First-principles data

spin-polarised G0W0 from HSE06 (with r²SCAN+U's spin-orbit coupling added) predicts that wolframite-type NiWO₄ has a splitting of the conduction edge between the spins by G0W0 from HSE06 with spin-orbit coupling of 0.00 eV, a band gap by G0W0 from HSE06 with spin-orbit coupling of 4.56 eV and a margin from the conduction edge up to the lowest empty d level by G0W0 from HSE06 with spin-orbit coupling of 0.00 eV.
spin-polarised G0W0 from HSE06 (with r²SCAN+U's spin-orbit coupling added) predicts that monoclinic SrMnF₅ in No. 15 has a splitting of the conduction edge between the spins by G0W0 from HSE06 with spin-orbit coupling of 0.00 eV, a band gap by G0W0 from HSE06 with spin-orbit coupling of 6.57 eV and a margin from the conduction edge up to the lowest empty d level by G0W0 from HSE06 with spin-orbit coupling of 0.00 eV.
spin-polarised G0W0 from HSE06 (with r²SCAN+U's spin-orbit coupling added) gives rhombohedral Sr₂La₂CoW₂O₁₂ in No. 166 a splitting of the conduction edge between the spins by G0W0 from HSE06 with spin-orbit coupling of 0.12 eV, a band gap by G0W0 from HSE06 with spin-orbit coupling of 2.96 eV and a margin from the conduction edge up to the lowest empty d level by G0W0 from HSE06 with spin-orbit coupling of 0.00 eV.
spin-polarised G0W0 from HSE06 (with r²SCAN+U's spin-orbit coupling added) predicts that hexagonal Zn₂V₃O₈ in No. 186 has a splitting of the conduction edge between the spins by G0W0 from HSE06 with spin-orbit coupling of 0.36 eV, a band gap by G0W0 from HSE06 with spin-orbit coupling of 2.53 eV and a margin from the conduction edge up to the lowest empty d level by G0W0 from HSE06 with spin-orbit coupling of 0.00 eV.
spin-polarised G0W0 from HSE06 (with r²SCAN+U's spin-orbit coupling added) gives monoclinic ZrVO₄ in No. 13 a splitting of the conduction edge between the spins by G0W0 from HSE06 with spin-orbit coupling of 0.00 eV, a band gap by G0W0 from HSE06 with spin-orbit coupling of 2.97 eV and a margin from the conduction edge up to the lowest empty d level by G0W0 from HSE06 with spin-orbit coupling of 0.00 eV.
spin-polarised G0W0 from HSE06 (with r²SCAN+U's spin-orbit coupling added) gives monoclinic CaV₃O₈ in No. 12 a splitting of the conduction edge between the spins by G0W0 from HSE06 with spin-orbit coupling of 0.41 eV, a band gap by G0W0 from HSE06 with spin-orbit coupling of 2.64 eV and a margin from the conduction edge up to the lowest empty d level by G0W0 from HSE06 with spin-orbit coupling of 0.00 eV.
spin-polarised G0W0 from HSE06 (with r²SCAN+U's spin-orbit coupling added) predicts that monoclinic SnV₂O₆ in No. 12 has a splitting of the conduction edge between the spins by G0W0 from HSE06 with spin-orbit coupling of 0.00 eV, a band gap by G0W0 from HSE06 with spin-orbit coupling of 2.35 eV and a margin from the conduction edge up to the lowest empty d level by G0W0 from HSE06 with spin-orbit coupling of 0.00 eV.
spin-polarised G0W0 from HSE06 (with r²SCAN+U's spin-orbit coupling added) gives orthorhombic Ti₃VO₈ in No. 21 a splitting of the conduction edge between the spins by G0W0 from HSE06 with spin-orbit coupling of 0.16 eV, a band gap by G0W0 from HSE06 with spin-orbit coupling of 2.58 eV and a margin from the conduction edge up to the lowest empty d level by G0W0 from HSE06 with spin-orbit coupling of 0.00 eV.